First-principles data

reaction Rh(cod)(Cp)* → Rh(cyclo[CH2CH2CHCHCH2CHCHCH])(Cp)* + H* on Rh(111) precovered with 1.3 (Cp) per nm², 1.57 nm² cell, cod: 1,5-cyclooctadiene by rev-vdW-DF2 (remark: this method missed its lab check on clean surfaces' barriers) => activation barrier from the adsorbed reactant 0.71 eV, energy of the transition state less that on the clean surface, both relative to the gas 0.24 eV
the reaction Zn(C2H5)(acac)* → Zn(C2H5)* + acac* on Ru(0001), acac: acetylacetonate by rev-vdW-DF2 (remark: this method missed its lab check) => activation barrier from the adsorbed reactant 0.11 eV, energy of the transition state relative to the gas-phase reactant -2.48 eV
CH3CCHC(CH3)O* → CH3CCHC(CH2)O* + H* on Mo(110) by optB88-vdW//rev-vdW-DF2 (remark: the same calculation in rev-vdW-DF2 missed its lab check) => activation barrier from the adsorbed reactant 0.59 eV